Calculated properties

Formula; Space group; Case; Theory; Remark; Result
ordered In₀.₂₅Al₀.₇₅P; P4̄3m, cubic; strontium replacing indium (SrIn), an ordered alloy; DD-RSH-CAM; "a charge may not be stable; a further charge may be stable; this method missed its lab check"; most positive stable charge state 3 e
Al8SbAs7; F-43m; interstitial Fe, an ordered alloy; DD-RSH-CAM; "a lower state may be missing; a further charge may be stable; this method missed its lab check"; "most positive stable charge state 2 e; minimum stable charge state 0.00 e"
α-Bi₂Se₃; -; potassium interstitial (Kᵢ); r2SCAN+rVV10 with HSE06 band edges; "a lower state may be missing; this method missed its lab check"; "most positive stable charge state 1 e; minimum stable charge state 0.00 e"
BN; F-43m; interstitial Pd; DD-RSH-CAM; "a lower state may be missing; this method missed its lab check"; "most positive stable charge state 3 e; minimum stable charge state -2 e"